crystal	space group	system	method	remark	result
GaZn3La2Ge4	P-4m2, #115	neutral Zn-on-La antisite defect (Zn_La), 30-atom cell	r2SCAN meta-GGA	-	mean outward shift of the defect site's first shell of neighbours -0.051 Å; largest shift of a host atom 0.369 Å
Ga6InAs4Sb3	P1, #1	neutral missing As atom (v_As) (site 4 of 4), 28-atom cell	r2SCAN meta-GGA	-	mean outward shift of the defect site's first shell of neighbours -0.387 Å; largest shift of a host atom 1.807 Å
PtAgCu2	I4/mmm	-	DFT (PBEsol)	-	density of states within about 0.2 eV of the Fermi level 0.276 states/eV per atom; mean Fermi velocity 8.784 10⁵ m/s; shear modulus (Hill average) 54.01 GPa; Young's modulus (Hill average) 147.4 GPa; elastic constant C11 260.2 GPa; elastic constant C12 119.4 GPa
Hf2TiTaN	P4/mmm	Nb substituting for Hf, 1 in 12	WC	doubtful: it includes the strain energy of another functional's geometry	substitution energy 0.32 eV
CoHfSi	Pnma, #62	-	TASK	-	density of states within about 0.4 eV of the Fermi level 0.617 states/eV per atom
Zr6C5	C2/m, #12	neutral B interstitial (B_i), 33-atom cell	HSE12s	-	density of states within about 0.4 eV of the Fermi level 0.199 states/eV per atom
InSb	Cmcm, #63	-	r²SCAN+D4+SOC	-	density of states within about 0.4 eV of the Fermi level 0.374 states/eV per atom
Ca2RaSb2	P-3m1, #164	Sn on the Sb site (Sn_Sb), 1 in 12	DFT (PBEsol)	-	substitution energy 1.92 eV
Al6Ga2Sr	P4/mmm, #123	Ni on the Al site (Ni_Al) (site 2 of 3), 1 in 24	r2SCAN meta-GGA	-	lattice constant a 4.113 Å; lattice constant c 9.806 Å; mean distance from the doped site to its 12 nearest neighbours 2.804 Å; change in volume per atom -1.401 %
TiAl2	I41/amd	Hg substituting for Al (next to 6 Al and 6 Ti), 1 in 16	mBEEF	doubtful: it includes the strain energy of another functional's geometry	substitution energy 0.60 eV
BeSnSb2	I-42d	-	r2SCAN meta-GGA	-	energy of formation -0.03 eV per atom
Co2IrW	Cmcm, #63	(010) facet, 8.9 Å film	r2SCAN meta-GGA	-	work function 4.97 eV
AlCuIrNb	F-43m, #216	Ge on the Al site (Ge_Al), 1 in 8	r2SCAN meta-GGA	-	substitution energy 1.60 eV
CuTlF3	I4/mcm, #140	neutral missing Tl atom (v_Tl), 30-atom cell, from the pure elements	r²SCAN+SOC	doubtful: it includes the strain energy of another functional's geometry	defect formation energy 2.51 eV
PdK2CsF5	P4/mbm, #127	neutral missing F atom (v_F) (6-fold site), 36-atom cell	HSE06 hybrid DFT	-	largest shift of a host atom 0.316 Å
AlLiS2	I-42d, #122	-	PBEsol0	-	theoretical band gap 5.15 eV
Mg5Se4Te	I-4m2, #119	(100) facet, 8.6 Å film	HSE06 hybrid DFT	-	theoretical smallest direct gap 2.936 eV
scheelite HfGeO4	-	Ba on the Hf site (Ba_Hf), 1 in 4	r2SCAN meta-GGA	-	lattice constant a 4.934 Å; lattice constant c 11.15 Å; mean distance from the doped site to its 8 nearest neighbours 2.557 Å; change in volume per atom 9.482 %
Al6Ti7	R-3m, #166	neutral missing Ti atom (v_Ti) (14-fold site), 52-atom cell	DFT-LDA	-	density of states within about 0.4 eV of the Fermi level 0.915 states/eV per atom
Ni2TiHf3Si4	Amm2, #38	-	r2SCAN meta-GGA	-	theoretical band gap 0.00 eV
ReWSe4	Pmmn, #59	atomically thin sheet, 2 layers	DFT-LDA	-	work function 4.33 eV
Na2KP	-	thin film exposing the (110) face, about 8 Å thick (on the ordered crystal's own axes)	DFT-LDA	doubtful: the gap is so narrow that the bands may be crossed or inverted	theoretical smallest direct gap 0.053 eV
NiRhRu4	P3m1, #156	(11-20) facet, 6.7 Å film	r2SCAN meta-GGA	-	density of states within about 0.2 eV of the Fermi level 1.381 states/eV per atom
ZnMgS2	Pnma, #62	(100) facet, 9.4 Å film	DFT-LDA	-	electron affinity 3.89 eV
Mo3N2	R-3m, #166	-	vdW-DF2	-	density of states within about 0.4 eV of the Fermi level 0.556 states/eV per atom
hP12-WB2	P63/mmc	Fe substituting for W, 1 in 16	DFT (PBEsol)	-	substitution energy 0.88 eV
Ti3ZrHf2N6	P3m1, #156	vanadium on the Hf site (site 2 of 2), 1 in 8	r²SCAN+D3(BJ)	-	substitution energy 1.50 eV
ZrO2	P4_2/nmc, #137	W on the Zr site (W_Zr), 1 in 8	rMGGAC	-	net spin moment of the cell 2 μB; largest spin moment on one atom 1.544 μB
Ga4Al3Sb7	R3	Cd substituting for Ga (site 2 of 2), 1 in 8	r2SCAN meta-GGA	-	lattice constant a 11.53 Å; lattice constant c 10.74 Å; mean distance from the doped site to its 4 nearest neighbours 2.774 Å; change in volume per atom 1.126 %
TaW3Mo8	Immm	(001) surface, 9.4 Å film	HSE06 hybrid DFT	doubtful: it includes the strain energy of another functional's geometry	surface energy 3.81 J/m²
Na5HCl4	I4/mmm, #139	neutral missing Na atom (v_Na) (next to 2 Cl and 4 H), 30-atom cell	r²SCAN+D3(BJ)	-	theoretical widest gap near the Fermi level 3.706 eV; theoretical gap between filled and empty levels 0.674 eV
GeSb4S7	P-3m1	neutral S vacancy (site 3 of 4), 36-atom cell, from the pure elements	rev-vdW-DF2	-	defect formation energy 1.44 eV